Be substituting for Zn (next to 1 S and 3 Te) in Cd3Zn2S4Te (Cm) (1 in 6) was studied in PET-OMat-S (machine-learned potential), where its substitution energy equals -0.15 eV.

Within SevenNet-l3i5 (machine-learned potential), an Al dopant on a Si site (site 1 of 5) in GeSi5C5Sn (P3m1) (substituted fraction x = 1/20) is found to have a substitution energy of 0.33 eV.

Sn substituting for Al in ScAlIn2O6 (R3) (1 in 4) was studied in DFT (r2SCAN), where its substitution energy equals 5.28 eV.

A Ga dopant on a Hg site in Cd3HgS2Se2 (Pm) (substituted fraction x = 1/4) was studied in DFT-PBE (remark: doubtful), where its substitution energy equals -0.54 eV.